Computed values

NaWMoO6 (F-43m, no. 216)
functional: PBE
theoretical density: 5.76 g/cm³
energy relative to the most stable decomposition products: 19 meV/atom
E_coh: 5.92 eV per atom
Fermi-level density of states: 0.16 per eV per atom

V5O8 (P-1, no. 2)
functional: r2SCAN+U
theoretical density: 4.78 g/cm³
energy relative to the most stable decomposition products: 17 meV/atom

Cs2HgPdCl6 (Fm-3m, no. 225)
functional: r2SCAN
theoretical density: 4.69 g/cm³
energy relative to the most stable decomposition products: 40 meV/atom
E_coh: 2.75 eV per atom
Fermi-level density of states: 0.09 per eV per atom

YbUO4 (P4/mbm)
functional: r2SCAN
theoretical density: 10.52 g/cm³
energy relative to the most stable decomposition products: -30 meV/atom
E_coh: 6.77 eV per atom
Fermi-level density of states: 0.65 per eV per atom